First-principles data

Formula, System, Method, Remark, Result
Ta at the Σ5 (310)[001] symmetric tilt grain boundary in fcc Cu, "substituting for Cu, 4.95 solute atoms per nm²", r2SCAN, -, "minimum Ta–Cu separation 2.64 Å; Bader charge of the Ta solute 1.34 e; increase in normal expansion over the pure, solute-free grain boundary 0.17 Å"
Si(111) whose top-layer Si atoms each carry one Br, "etch step (*Si)3SiBr + H(g) → Si-H-Si, with the radical bridging the two atoms whose bond has parted (H• breaking the Si-Si back bond), 1.15 nm² cell", RPBE//r2SCAN+rVV10, not checked against measurements; its electronic state is in doubt, reaction energy with the separated reactants as the zero of energy -0.43 eV
I + Pt system (two neutral atoms in free space), "lowest electronic state found, head-on collision, by centre-of-mass energy", scalar-relativistic MP2, "not checked against measurements; lacks spin-orbit coupling, which matters here", minimum approach distance at an energy of 1 eV 1.923 Å; minimum approach distance at an energy of 3 eV 1.856 Å; minimum approach distance at an energy of 10 eV 1.712 Å; minimum approach distance at an energy of 30 eV 1.522 Å; minimum approach distance at an energy of 100 eV 1.271 Å
an isolated pair of neutral La and W atoms, "lowest electronic state found, the interaction energy over the bare nuclei's repulsion", scalar-relativistic r2SCAN, not checked against measurements, Coulomb screening factor for atoms 0.4 Å apart 0.0576; Coulomb screening factor for atoms 0.45 Å apart 0.0448; Coulomb screening factor for atoms 0.5 Å apart 0.0357; Coulomb screening factor for atoms 0.6 Å apart 0.0235; Coulomb screening factor for atoms 0.7 Å apart 0.0156; Coulomb screening factor for atoms 0.8 Å apart 0.0106